First-principles data

## D019 Al<sub>3</sub>Y (P6<sub>3</sub>/mmc, #194), neutral Al<sub>i</sub>, 24-atom supercell
LAK results
DOS near E<sub>F</sub> (about ±0.4 eV): 0.258 states/eV per atom

## (010)-oriented Ba<sub>2</sub>LaO<sub>6</sub>Ta surface (C2/m, #12), film thickness 9.1 Å
r²SCAN results
calculated minimum direct band gap: 2.603 eV

## Sb<sub>2</sub>SnTe<sub>4</sub> (R-3m, #166), nanosheet, 2 layers thick
r2SCAN+rVV10 results
E<sub>vac</sub> − E<sub>VBM</sub>: 4.78 eV

## GaAs, (110) film, about 10 Å thick, with Sb for the outermost As
HSE06@PBE results
calculated minimum direct band gap: 1.384 eV

## TaNbAsP (Imm2), (100) surface, 6.7 Å film
GGA-PBE results
work function Φ: 4.64 eV

## CdMgO<sub>6</sub>Zn<sub>4</sub> (Cm, #8)
r²SCAN results
directional harmonic mean hole mass ⟨1/m<sub>h</sub>*⟩⁻¹: 0.674 mₑ

## MgZnO2 (R3m)
SevenNet-l3i5 (machine-learned potential) results
enthalpy of formation: -2.02 eV per atom

## BiSbSeTe<sub>2</sub>, nanosheet
GGA-PBE results
a: 4.290 angstrom
lattice constant b: 7.441 angstrom
vertical height h between the lowest and highest atoms: 7.396 angstrom

## CuAlAsI (R3m), sheet, 2 layers
PBE+D3(BJ) results
remark: doubtful
work function Φ: 4.35 eV

## (010)-oriented Pt2Mo-type Ni<sub>2</sub>V surface, film thickness 7.1 Å
GGA-PBEsol results
work function Φ: 4.13 eV

## ordered Sc<sub>0.5</sub>In<sub>0.5</sub>N (Pmmn, #59)
PET-OMat-S+D3(BJ) (machine-learned potential) results
compression modulus: 181 GPa

## O<sub>2</sub>Si (P6<sub>3</sub>22, #182), N<sub>O</sub> (site 2 of 2), substituted fraction x = 1/24
PW91 results
net magnetic moment of the simulation cell (spin only): 1 Bohr magnetons
maximum site-projected spin moment: 0.508 Bohr magnetons

## TiMoN2 (P-3m1), (10-10) surface, 7.4 Å film
r2SCAN+SOC results
DOS near E<sub>F</sub> (about ±0.2 eV): 0.565 states/eV per atom

## ordered Hf<sub>0.5</sub>Zr<sub>0.5</sub>S<sub>2</sub> (C2/m, #12)
HSE06@PBE results
calculated minimum direct band gap: 1.913 eV

## TiGePTe2 (R3m)
PET-OMat-S (machine-learned potential) results
remark: doubtful: it includes the strain energy of another functional's geometry
enthalpy of formation: -0.30 eV per atom

## (100)-oriented GeO<sub>4</sub>Zr surface (Cmmm, #65), film thickness 9.8 Å
MACE-MPA-0 (machine-learned potential) results
specific surface energy: 0.77 J/m^2

## GaSbSe<sub>2</sub>Te (R3m, #160), nanosheet, 2 layers thick
r2SCAN+D3(BJ) results
remark: doubtful: the k-points may have missed a band edge, or a crossing of bands
E<sub>vac</sub> − E<sub>VBM</sub>: 5.45 eV

## Ge<sub>2</sub>PbSi (P1, #1), neutral Va<sub>Ge</sub> (site 3 of 4), 32-atom supercell
GGA-PBE results
remark: doubtful: it relaxed to a cell whose proportions differ from the given one's by over 8%
DOS near E<sub>F</sub> (about ±0.4 eV): 0.279 states/eV per atom

## (11-20)-oriented CdMgSSe surface (P3m1, #156), film thickness 8.3 Å
MS2 results
E<sub>vac</sub> − E<sub>VBM</sub>: 6.19 eV

## (110)-oriented half-Heusler BiNiY surface, film thickness 9.0 Å
GGA-PBEsol results
mean nearest-neighbour distance: 2.650 angstrom
extent of the slab's atomic coordinates along the surface normal: 7.110 angstrom
shortest interatomic distance: 2.549 angstrom

## (11-20)-oriented CMoTi surface (P3m1, #156), film thickness 6.0 Å
GGA-PBEsol results
DOS near E<sub>F</sub> (about ±0.2 eV): 0.870 states/eV per atom

## MgHgS2 (R3m)
PET-OMAD-S (machine-learned potential) results
atomic volume: 23.9 Å^3/atom

## ordered In<sub>0.5</sub>Al<sub>1.5</sub>O<sub>3</sub> (R3, #146)
SevenNet-l3i5 (machine-learned potential) results
single-crystal elastic constant C44: 94.50 GPa
Poisson's ratio (Hill): 0.277
polycrystalline longitudinal sound velocity: 8.292 km s⁻¹
isotropic aggregate V<sub>S</sub>: 4.605 km s⁻¹
Debye characteristic temperature from elastic data: 715.1 K

## HfSnO4 (P21/m)
r²SCAN results
calculated band gap E<sub>g</sub>: 3.26 eV

## rock salt BaO
rigid-ion Morse (force field) results
atomic volume: 20.8 Å^3/atom

## CMo<sub>2</sub>NTi<sub>2</sub> (I-4m2, #119)
r2SCAN+rVV10 results
DOS near E<sub>F</sub> (about ±0.2 eV): 0.775 states/eV per atom

## ordered RuGe<sub>0.5</sub>Si<sub>0.5</sub> (P2<sub>1</sub>, #4)
GGA-PBEsol results
shortest interatomic distance: 2.400 angstrom

## Nb4CN4 (I4/m)
PET-OMat-S (machine-learned potential) results
Debye characteristic temperature from elastic data: 581.4 K

## ThGeSe (I4/mmm), neutral Se vacancy, 30-atom cell, from the pure elements
rev-vdW-DF2 results
remark: doubtful: it includes the strain energy of another functional's geometry
formation energy E<sub>f</sub>: 4.28 eV

## (11-20)-oriented ordered PbS<sub>0.8</sub>Te<sub>0.2</sub> surface (R-3m, #166), film thickness 4.3 Å
GGA-PBE results
specific surface energy: 0.16 J/m^2

## K<sub>2</sub>NaS<sub>4</sub>Sb (I-42m, #121)
PBE+D4 results
atomic volume: 26.6 Å^3/atom

## (010)-oriented ordered Ge<sub>0.5</sub>Si<sub>0.5</sub>O<sub>2</sub> surface (P2<sub>1</sub>/c, #14), film thickness 6.6 Å
HSE06@PBE results
calculated band gap E<sub>g</sub>: 4.65 eV